Computed values

the third transition state in the aqueous cleavage of the B-O bond of B(OH)2-OSi(OH)3 (a cluster model of borosilicate glass) by HF, 3 further explicit waters, etchant at 1 mol/L, associative path; at this point: B-O breaks by ωB97M-V/SMD//B3LYP-D4 => WBI(B–O_leaving) 0.31, partial charge on the central B from IAO population analysis 0.99 e, IAO partial charge of the leaving oxygen atom -0.83 e
third transition state in the aqueous cleavage of the B-O bond of B(OH)2-OB(OH)2 (a cluster model of B2O3) by water, 3 further explicit waters, in pure water, associative path; at this point: H transfer by ωB97M-V/SMD//B3LYP-D4 => WBI(B–O_leaving) 0.55, partial charge on the central B from IAO population analysis 0.91 e, IAO partial charge of the leaving oxygen atom -0.67 e